{"formula": "orthorhombic I3SrTl", "sg": "Cmcm", "xc": "rev-vdW-DF2", "E_f [eV atom⁻¹]": -1.30}
{"formula": "orthorhombic N2WY", "sg": "Pnma", "xc": "HSE06", "calculated band-gap energy [eV]": 0.00}